{"formula": "orthorhombic WMoGeSi3", "sg": "Amm2", "case": "(010)-oriented surface, film thickness 4.6 Å", "xc": "DFT (PBE)", "D(E) averaged from about 0.2 eV below to about 0.2 eV above E_F [states/eV per atom]": 0.712}
{"formula": "dhcp aluminum", "case": "(0001)-oriented surface, film thickness 16.4 Å", "xc": "DFT (PBEsol)", "D(E) averaged from about 0.2 eV below to about 0.2 eV above E_F [states/eV per atom]": 0.472}
{"formula": "PtNiCu2", "sg": "Pmm2", "case": "(110) surface, 8.5 Å film", "xc": "DFT (PBE)", "D(E) averaged from about 0.2 eV below to about 0.2 eV above E_F [states/eV per atom]": 1.079}
{"formula": "TiAl2", "case": "(010) slab, roughly 12 Å in thickness, outermost Al sites occupied by Co", "xc": "DFT (PBEsol)", "D(E) averaged from about 0.2 eV below to about 0.2 eV above E_F [states/eV per atom]": 0.957}